B1 magnesium oxide, magnesium vacancy, total magnetic moment 1 μB for q = -1 and 0 μB for q = -2 / r²SCAN (remark: less sure for a partly filled level) / mass-weighted displacement ΔQ between the charge states (-1/-2) 0.49 amu^½ Å / largest displacement of an atom between the charge states (-1/-2) 0.02 Å
sapphire (alumina), carbon atom occupying an aluminum lattice site, total magnetic moment 2 μB for q = +3 and 1 μB for q = +2 / DD-r²SCAN / mass-weighted displacement ΔQ between the charge states (+3/+2) 1.66 amu^½ Å / largest displacement of an atom between the charge states (+3/+2) 0.18 Å